Ru(0001)-(2×2) with 0.25 ML of O in hcp sites, F atom (bonded to Ru of the surface; one of 2 alike) of reacted SF6 (split into F3S (with no bond to the surface) and 3 × F (on Ru)), adsorbed at an areal density of 0.99/nm² by r2SCAN+rVV10 (remark: other products may be lower) -> bond length F-Ru (to the surface) 2.05 Å, height above the adsorbate-free surface's top heavy atom 0.9 Å